{"formula": "C₄H₁₂Br₄CuN₂", "sg": "C2/c, monoclinic", "xc": "r²SCAN+rVV10", "shear modulus [GPa]": 5.5, "Young's modulus [GPa]": 14.9, "Poisson ratio": 0.35, "density [g/cm³]": 2.74, "hydrostatic bulk modulus [GPa]": 16.0, "universal anisotropy index": 1.8}
{"formula": "GdSbAt₆", "sg": "C2, monoclinic", "xc": "r²SCAN+rVV10", "net magnetic moment [μB/atom]": 0.9}
{"formula": "AcCeNa₂S₄", "sg": "P2/m, monoclinic", "xc": "r²SCAN+rVV10", "mean electron effective mass [m_e]": 9.90}
{"formula": "RhHfSi₂", "sg": "Cmcm, orthorhombic", "xc": "r2SCAN", "resistivity times mean free path along worst axis [×10⁻¹⁶ Ω m²]": 27.1}
{"formula": "Ni2IrSe6", "sg": "C2/m", "xc": "r²SCAN+rVV10", "reflectance (450 nm) [%]": 48, "reflectance (550 nm) [%]": 55, "reflectance (633 nm) [%]": 60, "reflectance (650 nm) [%]": 60}
{"formula": "Zn₁₇La₂", "sg": "R3̄m, rhombohedral", "xc": "r2SCAN", "width of hyperbolic range [eV]": 0.00, "mean interband ε2 from 800 to 2500 nm": 50}
{"formula": "Al₂SbSe₄", "sg": "P4/nnc, tetragonal", "xc": "r²SCAN+rVV10", "electrons per atom (filled shells, Al 3p)": 1.7, "electrons per atom (filled shells, Sb 5s)": 1.9, "band centre from the valence band top (filled shells, Sb 5s) [eV]": -7.83, "electrons per atom (filled shells, Sb 5p)": 2.6, "band centre from the valence band top (filled shells, Sb 5p) [eV]": -2.72, "electrons per atom (filled shells, Se 4p)": 4.6}
{"formula": "FeCoCdF₆", "sg": "P4₂nm, tetragonal", "xc": "r²SCAN+U", "net magnetic moment [μB/atom]": 0.1}
{"formula": "MnCa₂SbO₆", "sg": "P1̄, triclinic", "xc": "HSE06", "calculated least direct gap [eV]": 2.74, "calculated band gap with spin-orbit coupling [eV]": 2.72}
{"formula": "GdAu2O4", "sg": "C2/c", "xc": "r²SCAN shifted to the HSE06 gap", "calculated onset above band gap [eV]": 0.10, "onset of direct absorption at 10 per μm [eV]": 2.02, "direct absorption at 589 nm [per μm]": 31, "efficiency of an ideal solar cell 0.5 μm thick by direct absorption [%]": 20.0}
{"formula": "HfAg₃F₉", "sg": "Cc, monoclinic", "xc": "r2SCAN", "distance to the next valence band of its spin [eV]": 0.03}
{"formula": "CdSn3I6Br2", "sg": "C2/m", "xc": "r²SCAN+rVV10", "nearest neighbours (Cd–I) [Å]": 2.98, "nearest neighbours (Sn–Br) [Å]": 2.98}
{"formula": "Ag₂Te₃S", "sg": "Cc, monoclinic", "xc": "r²SCAN+rVV10", "formation energy [eV/atom]": 0.0}
{"formula": "Sc2Ni2Al", "sg": "C2/c", "xc": "r2SCAN", "electrons per atom (filled shells, Sc 3d)": 1.8, "band centre from the Fermi level (filled shells, Sc 3d) [eV]": -2.00, "electrons per atom (filled shells, Ni 3d)": 8.9, "band centre from the Fermi level (filled shells, Ni 3d) [eV]": -2.22, "electrons per atom (filled shells, Al 3p)": 2.7, "band centre from the Fermi level (filled shells, Al 3p) [eV]": -2.75}
{"formula": "CeSrO₂Br", "sg": "Cmc2₁, orthorhombic", "xc": "HSE06", "calculated least direct gap [eV]": 2.07}
{"formula": "PtNi₃Fe₄", "sg": "Pmma, orthorhombic", "xc": "r2SCAN", "volume [Å³/atom]": 12}
{"formula": "Ga₂Pt₂YLa", "sg": "P3̄m1, trigonal", "xc": "r2SCAN", "elastic constant (C11) [GPa]": 178, "elastic constant (C12) [GPa]": 115, "elastic constant (C13) [GPa]": 75.3, "elastic constant (C33) [GPa]": 98.0, "elastic constant (C44) [GPa]": 27.7, "elastic constant (C14) [GPa]": 7.3}
{"formula": "Pd₂Co₃CuSe₈", "sg": "R3m, rhombohedral", "xc": "r2SCAN", "mean interband ε2 from 800 to 2500 nm": 23}
{"formula": "SrTl₂F₈", "sg": "C2/m, monoclinic", "xc": "HSE06", "calculated least direct gap [eV]": 4.35, "calculated band gap with spin-orbit coupling [eV]": 4.27, "calculated least direct gap with spin-orbit coupling [eV]": 4.36}
{"formula": "W₂Sc₂C₃", "sg": "C2/m, monoclinic", "xc": "r2SCAN", "nearest neighbours (W–C) [Å]": 2.02, "nearest neighbours (Sc–C) [Å]": 2.21}
{"formula": "SnRh₂P", "sg": "Pmmn, orthorhombic", "xc": "r2SCAN", "bulk modulus [GPa]": 167}
{"formula": "IrMnTiGe", "sg": "F4̄3m, cubic", "xc": "r2SCAN", "formation energy [eV/atom]": -0.5}
{"formula": "distorted infinite-layer FeCaO₂", "xc": "r²SCAN+U", "bulk over shear modulus": 2.36, "longitudinal sound speed [km/s]": 6.54, "transverse sound speed [km/s]": 3.40, "mean sound speed [km/s]": 3.81, "Debye temperature [K]": 484, "minimum lattice thermal conductivity [W/(m K)]": 1.4}
{"formula": "AlTa₃P₆O₂₄", "sg": "R3, rhombohedral", "xc": "r2SCAN", "volume [Å³/atom]": 14}